DFT results

Q: What does the Bethe-Salpeter equation (on r²SCAN's bands) give for CdTi(BO3)2 in P-31c (gap: G0W0)?
A: The BSE-calculated electron–hole binding energy of the lowest-lying spin-singlet exciton is 0.830 eV, the first bright exciton energy above S1 is 0.000 meV, the energy difference ΔE between the first non-dark singlet state and the lowest singlet state is 0.000 meV, the total oscillator strength of the lowest bright exciton is 0.43 per nm³, the oscillator strength of the first bright exciton along its strongest polarization direction is 0.7 per nm³ and the exciton singlet–triplet splitting is 197.3 meV.

Q: What does the Bethe-Salpeter equation (on r²SCAN's bands) give for SrO (strontium oxide) in P63/mmc?
A: The BSE-calculated electron–hole binding energy of the lowest-lying spin-singlet exciton is 0.653 eV, the first bright exciton energy above S1 is 188 meV, the total oscillator strength of the lowest bright exciton is 1.76 per nm³, the oscillator strength of the first bright exciton along its strongest polarization direction is 5.3 per nm³ and the exciton singlet–triplet splitting is 36.3 meV.

Q: What does the Bethe-Salpeter equation (on r²SCAN's bands) give for Cs2Ti3O7 (cesium titanium oxide) in P-421m (gap: G0W0)?
A: The BSE-calculated electron–hole binding energy of the lowest-lying spin-singlet exciton is 1.865 eV and the energy difference ΔE between the first non-dark singlet state and the lowest singlet state is 0.000 meV.

Task: estimate the the Bethe-Salpeter equation (on r²SCAN's bands) result for Rb2TiO3 (rubidium titanium oxide) in Cmce (gap: G0W0).
Answer: BSE-calculated electron–hole binding energy of the lowest-lying spin-singlet exciton 2.109 eV, energy difference ΔE between the first non-dark singlet state and the lowest singlet state 0.000 meV and exciton singlet–triplet splitting 186.9 meV

Q: What does the Bethe-Salpeter equation (on r²SCAN's bands) give for Cs2Sb2B2O7 in P-3m1 (gap: G0W0)?
A: The BSE-calculated electron–hole binding energy of the lowest-lying spin-singlet exciton is 0.732 eV, the first bright exciton energy above S1 is 0.000 meV, the total oscillator strength of the lowest bright exciton is 4.29 per nm³, the oscillator strength of the first bright exciton along its strongest polarization direction is 6.4 per nm³ and the exciton singlet–triplet splitting is 525.9 meV.

Task: estimate the the Bethe-Salpeter equation (on r²SCAN's bands) result for AcAsO4 in I41/a (gap: HSE06).
Answer: BSE-calculated electron–hole binding energy of the lowest-lying spin-singlet exciton 0.618 eV and exciton singlet–triplet splitting 389.5 meV

Task: estimate the the Bethe-Salpeter equation (on r²SCAN's bands) result for cubic perovskite KCaH3.
Answer: BSE-calculated electron–hole binding energy of the lowest-lying spin-singlet exciton 1.038 eV, first bright exciton energy above S1 121 meV, total oscillator strength of the lowest bright exciton 9.33 per nm³, oscillator strength of the first bright exciton along its strongest polarization direction 9.3 per nm³ and exciton singlet–triplet splitting 385.7 meV

Task: estimate the the Bethe-Salpeter equation (on r²SCAN's bands) result for BrCl in Aem2.
Answer: BSE-calculated electron–hole binding energy of the lowest-lying spin-singlet exciton 1.392 eV, first bright exciton energy above S1 338 meV and exciton singlet–triplet splitting 701.6 meV